DFT results

- F at the Σ13 (431)[-111] symmetric tilt grain boundary in bcc Mo, interstitial, 3.95 solute atoms per nm²: r2SCAN minimum F-Mo internuclear distance 2.18 Å, shortest F–F interatomic distance 2.73 Å, Bader charge q_B of the F impurity -0.80 e, expansion normal to the boundary relative to the clean boundary 0.26 Å